{"formula": "α-cristobalite SiO2(101) with 4.9 single silanols per nm²", "case": "reaction Zr-O-H* + TiCl4 → Zr-O-TiCl3* + HCl (next cycle's ligand exchange; following O-H* + ZrCl4 → O-ZrCl3* + HCl and then O-ZrCl3* + H2O → O-ZrCl2(OH)* + HCl and then O-ZrCl2(OH)* + H2O → O-ZrCl(OH)2* + HCl and then O-ZrCl(OH)2* + H2O → O-Zr(OH)3* + HCl; the grafted Zr is bonded to one O and one OH of the surface), 1.63 nm² cell", "xc": "transition-state theory on RPBE//r²SCAN+rVV10", "remark": "r2SCAN+rVV10 missed its lab check on barriers; other bonds change too", "log10(r/s⁻¹) per free site from the gas at 1 Torr and 300 °C": -5.5, "log10(r/s⁻¹) per free site from the gas at 1 Torr and 400 °C": -4.5, "log_10 k(100 °C) for barrier crossing by the adsorbed reactant (k in s⁻¹)": -0.7, "log_10 k(200 °C) for barrier crossing by the adsorbed reactant (k in s⁻¹)": 2.1, "log_10 k(300 °C) for barrier crossing by the adsorbed reactant (k in s⁻¹)": 3.9, "log_10 k(400 °C) for barrier crossing by the adsorbed reactant (k in s⁻¹)": 5.2}
{"formula": "F-Ge(100) surface (2×1, 1 F on each dimer atom)", "case": "etch step (*Ge)2(*GeF)GeF + H2O(g) → (*Ge)2(*GeF)Ge(OH) + HF(g) (H2O replacing F), 1.28 nm² cell", "xc": "transition-state theory on HSE06-D3(BJ)//r²SCAN+rVV10 with a CCSD(T) cluster correction", "remark": "r2SCAN+rVV10 missed its lab check on barriers", "log10(r/s⁻¹) for barrier crossing per vacant site from the gas at 1 Torr and 25 °C": -3.0, "log10(r/s⁻¹) for barrier crossing per vacant site from the gas at 1 Torr and 250 °C": -1.0, "log10(r/s⁻¹) for barrier crossing per vacant site from the gas at 1 Torr and 600 °C": 0.2, "log10 of the forward rate constant (s⁻¹) at 25 °C, starting from the adsorbed reactant": -2.5, "log10 of the forward rate constant (s⁻¹) at 250 °C, starting from the adsorbed reactant": 3.6, "log10 of the forward rate constant (s⁻¹) at 600 °C, starting from the adsorbed reactant": 6.8}